Simulation summary

* gaseous MoO2Cl(OEt), name: chloro(ethoxo)dioxomolybdenum: ωB97M-V without VV10//ωB97X-D3(BJ) (remark: not checked against measurements) static electronic polarizability (α_xx + α_yy + α_zz)/3 12.9 Å³
* gaseous AsH2Cl, name: chloroarsine: ωB97M-V without VV10//ωB97X-D3(BJ) (remark: not checked against measurements) static electronic polarizability (α_xx + α_yy + α_zz)/3 7.10 Å³
* gaseous SiH(NCO), name: hydrido(isocyanato)silicon: ωB97M-V without VV10//ωB97X-D3(BJ) (remark: not checked against measurements) static electronic polarizability (α_xx + α_yy + α_zz)/3 8.17 Å³
* gaseous AlCl2(NHMe), name: dichloro(methylamido)aluminium: ωB97M-V without VV10//ωB97X-D3(BJ) (remark: not checked against measurements) static electronic polarizability (α_xx + α_yy + α_zz)/3 10.7 Å³
* gaseous SiMe2(NH2)2, name: diaminodimethylsilane: ωB97M-V without VV10//ωB97X-D3(BJ) (remark: not checked against measurements) static electronic polarizability (α_xx + α_yy + α_zz)/3 10.4 Å³
* gaseous GaCl2(NSi2H6), name: dichloro(disilylamido)gallium: ωB97M-V without VV10//ωB97X-D3(BJ) (remark: not checked against measurements) static electronic polarizability (α_xx + α_yy + α_zz)/3 16.7 Å³
* gaseous MoFCl5, name: pentachlorofluoromolybdenum: ωB97M-V without VV10//ωB97X-D3(BJ) (remark: not checked against measurements) static electronic polarizability (α_xx + α_yy + α_zz)/3 19.9 Å³
* gaseous As(CF3)3, name: tris(trifluoromethyl)arsine: ωB97M-V without VV10//ωB97X-D3(BJ) (remark: not checked against measurements) static electronic polarizability (α_xx + α_yy + α_zz)/3 11.4 Å³
* gaseous InMe(OMe), name: methoxo(methyl)indium: ωB97M-V without VV10//ωB97X-D3(BJ) (remark: not checked against measurements) static electronic polarizability (α_xx + α_yy + α_zz)/3 11.8 Å³
* gaseous WPhF5, name: pentafluoro(phenyl)tungsten: ωB97M-V without VV10//ωB97X-D3(BJ) (remark: not checked against measurements) static electronic polarizability (α_xx + α_yy + α_zz)/3 18.0 Å³
* gaseous InMe(NCO), name: (isocyanato)(methyl)indium: ωB97M-V without VV10//ωB97X-D3(BJ) (remark: not checked against measurements) static electronic polarizability (α_xx + α_yy + α_zz)/3 12.1 Å³
* gaseous MoO2(NEt2), name: (diethylamido)dioxomolybdenum: ωB97M-V without VV10//ωB97X-D3(BJ) (remark: not checked against measurements) static electronic polarizability (α_xx + α_yy + α_zz)/3 15.7 Å³
* gaseous B(SH), name: (sulfanyl)boron: ωB97M-V without VV10//ωB97X-D3(BJ) (remark: not checked against measurements) static electronic polarizability (α_xx + α_yy + α_zz)/3 6.25 Å³
* gaseous In(NH2)3, name: triamidoindium: ωB97M-V without VV10//ωB97X-D3(BJ) (remark: not checked against measurements) static electronic polarizability (α_xx + α_yy + α_zz)/3 9.55 Å³
* gaseous AlH(OH2), name: aquahydridoaluminium: ωB97M-V without VV10//ωB97X-D3(BJ) (remark: not checked against measurements; a structure keeps a stray imaginary mode) static electronic polarizability (α_xx + α_yy + α_zz)/3 9.12 Å³
* gaseous Rh(thd), name: (2,2,6,6-tetramethyl-3,5-heptanedionato)rhodium: ωB97M-V without VV10//ωB97X-D3(BJ) (remark: not checked against measurements; a ground state's spin is unsure; spin-contaminated) static electronic polarizability (α_xx + α_yy + α_zz)/3 26.6 Å³
* gaseous Ph, name: phenyl radical: ωB97M-V without VV10//ωB97X-D3(BJ) (remark: not checked against measurements) static electronic polarizability (α_xx + α_yy + α_zz)/3 10.0 Å³
* gaseous Te(OH)(OEt), name: ethoxo(hydroxo)tellurium: ωB97M-V without VV10//ωB97X-D3(BJ) (remark: not checked against measurements) static electronic polarizability (α_xx + α_yy + α_zz)/3 11.0 Å³
* gaseous SnOI, name: iodooxotin: ωB97M-V without VV10//ωB97X-D3(BJ) (remark: not checked against measurements) static electronic polarizability (α_xx + α_yy + α_zz)/3 12.3 Å³
* gaseous TiCp(NH2)2, name: diamido(cyclopentadienyl)titanium: ωB97M-V without VV10//ωB97X-D3(BJ) (remark: not checked against measurements) static electronic polarizability (α_xx + α_yy + α_zz)/3 15.6 Å³
* gaseous Mo(NtBu)2(NH2)2, name: diamidobis(tert-butylimido)molybdenum: ωB97M-V without VV10//ωB97X-D3(BJ) (remark: not checked against measurements) static electronic polarizability (α_xx + α_yy + α_zz)/3 27.4 Å³
* gaseous TiHF3, name: trifluorohydridotitanium: ωB97M-V without VV10//ωB97X-D3(BJ) (remark: not checked against measurements) static electronic polarizability (α_xx + α_yy + α_zz)/3 5.30 Å³
* gaseous HfCl4(NMe3), name: tetrachloro(trimethylamine)hafnium: ωB97M-V without VV10//ωB97X-D3(BJ) (remark: not checked against measurements) static electronic polarizability (α_xx + α_yy + α_zz)/3 20.8 Å³
* gaseous SiH3(NsBu2), name: (di-sec-butylamino)silane (DSBAS): ωB97M-V without VV10//ωB97X-D3(BJ) (remark: not checked against measurements) static electronic polarizability (α_xx + α_yy + α_zz)/3 19.9 Å³